Calculated properties

Crystal, Symmetry, System, Functional, Remark, Surface formation energy [J/m²]
AlCo8, I4/mmm, "(101) slab, film thickness 9.4 Å", r²SCAN+rVV10, doubtful: it includes the strain energy of another functional's geometry, 2.9
AgAl4, I4/mmm, "(101) slab, film thickness 5.7 Å", r2SCAN meta-GGA, -, 0.9
Ir5Mo4V, P4/mmm, "(110) slab, film thickness 7.7 Å", HISS, doubtful: it includes the strain energy of another functional's geometry, 3.7
BNi6Sn2, Fm-3m, "(111) slab, film thickness 4.3 Å", r²SCAN+rVV10, -, 1.7
CuYZn, P-62m, "(10-10) slab, film thickness 6.1 Å", vdW-DF2, doubtful: it includes the strain energy of another functional's geometry, 1.1
Cu3Pd2Y2, C2/m, "(100) slab, film thickness 13.3 Å", PET-MAD-S 1.6 (machine-learned potential), -, 1.3
NiP3Si2, Imm2, "(100) slab, film thickness 5.2 Å", r²SCAN+rVV10, doubtful: it includes the strain energy of another functional's geometry, 1.2
CrFeSi, F-43m, "(110) slab, film thickness 16.8 Å", r2SCAN meta-GGA, -, 3.0
In2MoO8Te, Cmmm, "(010) slab, film thickness 10.4 Å", GAM, doubtful: it includes the strain energy of another functional's geometry, 0.3
Pb4SSe4Sn, I4/m, "(100) slab, film thickness 9.5 Å", r2SCAN meta-GGA, -, 0.3
CaP2Pd4, P42/mnm, "(001) slab, film thickness 9.2 Å", rev-vdW-DF2, doubtful: it includes the strain energy of another functional's geometry, 1.4
Mg2Pd4AuBi, R-3m, "(11-20) surface, 9.1 Å film", DFT (PBEsol), -, 1.0
Sr3In4Ga2, C2/m, "(010) surface, 7.3 Å film", r2SCAN meta-GGA, -, 0.7
AlCu2InSe4, I-42m, "(100) slab, film thickness 14.2 Å", DFT (PBEsol), -, 0.7
AgBiSr, P4/nmm, "(001) slab, film thickness 22.5 Å", r²SCAN+D3(BJ), doubtful: it includes the strain energy of another functional's geometry, 0.5
CN5Nb4Ta2, C2/m, "(100) slab, film thickness 11.3 Å", r²SCAN+SOC, -, 2.6
AgO8Pd4, C2/m, "(110) slab, film thickness 5.2 Å", HSE06 hybrid DFT, doubtful: it includes the strain energy of another functional's geometry, 1.1
In6Pd2Rh, P-3m1, "(10-10) slab, film thickness 7.8 Å", PET-OMat-S (machine-learned potential), -, 0.8
GaMoTa2, P4/mmm, "(110) slab, film thickness 9.4 Å", LDA (VWN), doubtful: it includes the strain energy of another functional's geometry, 2.3
AgLaYZn, P4mm, "(110) slab, film thickness 7.7 Å", WC, doubtful: it includes the strain energy of another functional's geometry, 1.2
IrLaPRhSn, P4/nmm, "(100) slab, film thickness 6.2 Å", PET-OMat-S (machine-learned potential), -, 0.9
MoO2, Fm-3m, "(311) slab, film thickness 8.9 Å", MACE-MPA-0 (machine-learned potential), -, 1.3
AsGa2In2N3, Cm, "(010) slab, film thickness 5.1 Å", r2SCAN meta-GGA, -, 0.8
BaCuIr, C2/m, "(100) slab, film thickness 21.2 Å", r²SCAN+SOC, doubtful: it includes the strain energy of another functional's geometry, 0.6
Cu6Al, R-3m, "(11-20) surface, 3.9 Å film", EAM (force field), -, 1.4
Ge3Si3Ta2Ti, C2, "(001) slab, film thickness 6.7 Å", DFT (PBEsol), -, 2.4
L12 AgPt3, -, "(311) slab, film thickness 5.9 Å", HSE06 hybrid DFT, doubtful: it includes the strain energy of another functional's geometry, 1.7
Al3Co, P63/mmc, "(0001) slab, film thickness 15.0 Å", WC, doubtful: it includes the strain energy of another functional's geometry, 1.7
ZrCuSi, Pnma, "(001) surface, 3.6 Å film", DFT (PBEsol), -, 2.2
Ag5Pd2, C2/c, "(001) slab, film thickness 3.7 Å", PET-OMat-S (machine-learned potential), -, 1.1
Ag4CuS2, R-3m, "(0001) surface, 14.2 Å film", DFT (PBEsol), -, 0.2
S3Sr, Aea2, "(010) slab, film thickness 16.1 Å", optB88-vdW, doubtful: it includes the strain energy of another functional's geometry, 0.5